## monoclinic Ni8CuSn2Sb (space group Cm, #8), neutral Cu vacancy, 48-atom cell, μi = μi(pure element)
SOGGA11 results
remark: doubtful: it includes the strain energy of another functional's geometry
energy of formation: -0.30 eV